First-principles data

Crystal & Symmetry & System & Functional & Remark & Result \\
\hline
AlH(OSiH$_3$) → AlH + SiH$_3$O (gas phase) & - & - & B2GP-PLYP-D3(BJ)//ωB97X-D3(BJ) & not checked against measurements & BDE at 0 K 4.43 eV \\
InGaZnO4 & P2/m & Tc on Ga's site, with its cations ordered, net spin 1 μB at charge +3 and 2 μB at charge +2 & HSE & such energies were too low in their lab check & vertical emission energy for recombination of a conduction band electron with the defect in charge state +3 1.67 eV; optical ionization energy (vertical) for hole detrapping from charge +3 1.35 eV \\
amorphous oxide of In and Zn in the atomic ratio 1:3 & - & Zn atom (neighbours O at 1.90, 1.99 and 2.05 Å; nearest metal Zn at 2.66 Å; 2.17 Å from the defect) with the most spin in its sphere at an O vacancy (charge +1; the missing O was bonded to 1 In and 3 Zn; nearest metals Zn at 2.0 Å, Zn at 2.2 Å, In at 2.4 Å, Zn at 2.8 Å and Zn at 3.4 Å) & HSE06 on r2SCAN geometries & not checked against measurements; a learned potential made the glass; it may ionize in a larger cell; the isotropic part lacks core polarization; this form is never the stable one in HSE06 & contact hyperfine coupling to the Zn-67 nucleus 319 MHz; ⁶⁷Zn hyperfine coupling A$_{xx}$ (smallest-magnitude principal value) 310 MHz; intermediate-magnitude ⁶⁷Zn A-tensor principal component 310 MHz; principal ⁶⁷Zn HFCC (largest in magnitude) 338 MHz \\
CH$_3$ on Cu(111) & - & - & rev-vdW-DF2 & this method missed its lab check on binding energies & ΔG$_{ads}$ (harmonic approximation, 200 °C, 10 Pa) -0.43 eV; ΔG$_{ads}$ (harmonic approximation, 300 °C, 10 Pa) -0.19 eV; ΔG$_{ads}$ (harmonic approximation, 400 °C, 10 Pa) 0.04 eV \\
amorphous In-Ga-Zn-O (In:Ga:Zn = 5:1:6) & - & O atom (neighbours Ga at 1.84 Å (which has 4 O), In at 2.21 Å (6 O), In at 2.36 Å (5 O)), defect-free, melt-quenched sample 3, broadened by 1 eV, energy scale aligned to the experimental peak of ZnO & r2SCAN with a full core hole & such values missed their lab check; a learned potential made the glass & onset energy of the oxygen K-edge NEXAFS spectrum at the 0.25 Mb level 531.52 eV; centroid energy of the O K-edge absorption spectrum between 528 and 548 eV 538.05 eV; O K-edge XAS peak position (1st of 4 peaks) 532.9 eV; photon energy of O K-edge absorption peak 2 of 4 535.5 eV; O K-edge XAS peak energy E$_{peak}$ (3rd of 4) 536.9 eV; location of the 4th of 4 maxima in the O K-edge absorption cross-section 540.2 eV \\
amorphous In-Ga-Zn oxide (In:Ga:Zn = 5:1:3) & - & O atom (bonded to 3 In; 3.02 Å from the defect) at an O vacancy (charge +2; the missing O was bonded to 3 In and 1 Zn; nearest metals In at 2.3 Å, In at 2.3 Å, Zn at 2.6 Å, In at 2.6 Å and In at 3.7 Å) & r²SCAN & not checked against measurements; a learned potential made the glass; without the cell's charged background, about 0.2 eV higher per unit of positive charge; with the core hole its sign may differ & initial-state O 1s core-level binding energy shift relative to the O average in the defect-free film -0.24 eV; initial-state ΔBE(O 1s) vs. the same atom without the defect 0.15 eV \\
gaseous LaCl3(C2H4) & - & name: trichloro(ethylene)lanthanum & ωB97M-V//ωB97X-D3(BJ) & - & change in cation energy upon geometry optimization from the neutral structure -1.41 eV; change in anion energy upon geometry optimization from the neutral structure -0.85 eV \\
gaseous GaCl2(dmp) & - & dmp: 3-dimethylaminopropyl & PBE0-D3(BJ) & - & Ga-Cl bond distance, center to ligand 2.169 angstrom; Ga-C bond distance, center to ligand 1.966 angstrom; Ga-N bond distance, center to ligand 2.122 angstrom; IAO atomic charge at the Ga centre 0.76 e; Bader partial charge on the Ga centre 1.52 e \\
gas-phase reaction Pb(OH) → Pb + OH & - & - & a collision-limit estimate on r2SCAN-D4//PBE0-D3(BJ) & not checked against measurements; spin-orbit coupling is treated only roughly & upper limit of log10 k∞ (k∞ in s⁻¹) at 200 °C -14.9; upper limit of log10 k∞ (k∞ in s⁻¹) at 300 °C -9.7; upper limit of log10 k∞ (k∞ in s⁻¹) at 400 °C -6.1 \\
O vacancy near the interface of orthorhombic Hf$_{0.5}$Zr$_{0.5}$O$_2$(100) on amorphous SiO$_2$ & - & site bonded to 2 Hf and 1 Zr, 1.8 Å on the orthorhombic Hf$_{0.5}$Zr$_{0.5}$O$_2$ side of interface 1 & HISS & one site in one model; the defect moves or rebonds away from this site; the same calculation in HSE06 missed its lab check & Fermi energy, from the orthorhombic Hf$_{0.5}$Zr$_{0.5}$O$_2$ VBM, at which charge states +2 and 0 are equally stable 5.69 eV \\
the gas-phase ion-pair formation e⁻ + ZnMe(dmp) → ZnMe⁻ + dmp⁺ (rearranged) + e⁻ & - & dmp: 3-dimethylaminopropyl & PBE0-D3(BJ)//ωB97X-D3(BJ) & not checked against measurements & thermochemical threshold at 0 K 7.47 eV \\
elementary step Al(N(CH$_3$)$_2$)3Cl* → Al(N(CH$_3$)$_2$)2Cl* + N(CH$_3$)$_2$* over the Al-terminated (100) surface of RuAl & - & - & rev-vdW-DF2 & this method puts whole depositions too far uphill & Δ$_r$E for separately adsorbed species -0.11 eV \\